Sr2Ni3AuSb4 (space group P-4m2) by r²SCAN → average net Bader charge per Sr atom 1.41 e, average net Bader charge per Ni atom -0.32 e, average net Bader charge per Au atom -0.77 e, average net Bader charge per Sb atom -0.27 e
ZnIrAc (space group P6_3/mmc) by r²SCAN → interband contribution to ε2 at 3 eV 15, interband contribution to ε2 at 5 eV 3.4
NiAuZn2 (space group I4/mmm) by r²SCAN → Fermi-level density of states g(EF) in the presence of SOC 0.31 per eV per atom
Al7Ag3 (space group P-1) by r²SCAN → wavelength of the dip in reflectivity 440 nm, dip reflectance 78 %
Ba2CuAu6In (space group C2/m) by r²SCAN → cell volume per atom 26 Å^3/atom
PtPd4Co (space group C2/m) by r²SCAN → average QTAIM atomic volume of Co 10.9 Å³, average QTAIM atomic volume of Pd 14.9 Å³, average QTAIM atomic volume of Pt 17.0 Å³
YScGeO5 (space group C2/c) by r²SCAN → energy spacing of the two uppermost valence bands 0.12 eV
C15H15Cl5Cu5N3S3 (space group Cm) by r2SCAN+rVV10 → electron occupation of the 2p subshell per carbon atom 2.6, occupied C 2p band centre relative to the VBM -6.18 eV, electron occupation of the 3p subshell per sulfur atom 4.4, occupied S 3p band centre relative to the VBM -4.30 eV, electron occupation of the 3p subshell per chlorine atom 5.7, occupied Cl 3p band centre relative to the VBM -3.04 eV
Mg2Gd (space group Fd-3m) by r²SCAN → unscreened intraband plasma energy 2.51 eV, lowest bulk plasmon energy 11.45 eV, localised surface plasmon Q factor (−ε1/ε2) for 633 nm light 0.58, total solar absorptance of an opaque surface 38 %, light transmittance τv of a 10 nm layer 35 %, ⟨ε2^inter⟩ (800–2500 nm) 42
orthorhombic Ni9S8 by r²SCAN → N(EF) 0.60 per eV per atom
AlZn2AgBa2 (space group Ibam) by r²SCAN → wavelength of the dip in reflectivity 390 nm, dip reflectance 48 %
LiSr2CN2Br3 (space group Fd-3m) by r²SCAN → EFG asymmetry (Br) 0.19, size of the Br NMR quadrupolar coupling CQ 28.7 MHz, highest Br NQR frequency 14.4 MHz
ScAg3F7 (space group Cm) by r²SCAN → spontaneous magnetization 0.075 T, spin polarization P at the Fermi energy -100 %
Cu2LiRb3F9 (space group P-3m1) by r²SCAN → spacing between the uppermost valence band and the next one of like spin 0.90 eV
InCo2Dy (space group Pmma) by r²SCAN → average net Bader charge per Dy atom 1.44 e, average net Bader charge per Co atom -0.40 e, average net Bader charge per In atom -0.63 e
Na3SiH7 (space group C2/m) by r²SCAN → minimum silicon–hydrogen bond distance d_min 1.58 angstrom, minimum sodium–hydrogen bond distance d_min 2.14 angstrom
ZnCo3Sc2 (space group R-3m) by r²SCAN → spontaneous magnetization 0.51 T, spin polarization P at the Fermi energy 5 %
Sc6NiRu (space group I4/mmm) by r²SCAN → lightness in the CIE L*a*b* color space 71, a* 4, CIELAB b* -1, CIE 1976 a,b chroma 4
Fe2Pt3Zn (space group P4/mmm) by r²SCAN → real part of the relative permittivity at 633 nm -0.93, imaginary part of the dielectric function at 633 nm 26
GaAuNp (space group P6_3/mmc) by r²SCAN → minimum gold–gallium bond distance d_min 2.63 angstrom, minimum neptunium–gold bond distance d_min 3.20 angstrom
GaZnPt (space group P4_2/mmc) by r²SCAN → cell volume per atom 17 Å^3/atom
Cr2Rh3Pt3 (space group Pmmm) by r²SCAN → elastic tensor component C44 158 GPa, elastic tensor component C55 158 GPa, elastic tensor component C66 152 GPa
Y2TbCs3S6 (space group C2/m) by r2SCAN+rVV10 → electron density-of-states effective mass 1.2 m_0, electron effective density of states (Nc) at 300 K 3.2e+19 cm^-3, E_CB2 − E_CB1 0.57 eV, mh* 1.0 m_0, mh* (DOS) 1.9 m_0, effective density of states in the valence band at 300 K 6.8e+19 cm^-3
C18H24CuN12O10V2 (space group P-1) by r2SCAN+rVV10 → spontaneous magnetization 0.018 T
SnRb2IBr5 (space group I4mm) by r2SCAN+rVV10 → electron occupation of the 4p subshell per rubidium atom 6.0, occupied Rb 4p band centre relative to the VBM -9.72 eV, electron occupation of the 5s subshell per tin atom 1.2, occupied Sn 5s band centre relative to the VBM -7.60 eV, electron occupation of the 5p subshell per tin atom 2.0, electron occupation of the 5p subshell per iodine atom 5.3
AgRaF6 (space group R-3m) by r²SCAN → average QTAIM atomic volume of Ag 11.1 Å³, average QTAIM atomic volume of Ra 26.1 Å³, average QTAIM atomic volume of F 14.6 Å³
Sc2Au6In (space group C2/m) by r²SCAN → interband contribution to ε2 at 3 eV 13, interband contribution to ε2 at 5 eV 9.8
Al4Ra (space group I4/mmm) by r²SCAN → small-sphere absorption in water over the 400–700 nm range 9.2 μm²/μm³, small-sphere absorption in water over the 700–1350 nm range 4.4 μm²/μm³
ZrUSe4 (space group C2/m) by r2SCAN+rVV10 → N(EF) 0.38 per eV per atom
Rh5Y (space group P6/mmm) by r²SCAN → ρλ figure of merit along the worst transport axis 8.67 ×10⁻¹⁶ Ω m²
BiSr8Sb5 (space group I-4), 121Sb nuclear gamma resonance (NGR) spectrum by r2SCAN+rVV10 → site-averaged isomer shift δIS (rel. to InSb) 1.01 mm/s
Nb4CuC2S (space group P-6m2) by r²SCAN → average QTAIM atomic volume of Nb 12.8 Å³, average QTAIM atomic volume of Cu 18.2 Å³, average QTAIM atomic volume of C 11.5 Å³, average QTAIM atomic volume of S 17.9 Å³